Calculated properties

Compound; Space group; Method; Theoretical largest energy gap near the Fermi level [eV]; Theoretical ε(lowest unoccupied) − ε(highest occupied) [eV]
GeSi2O6; C2; PBEsol; 4.526; 4.526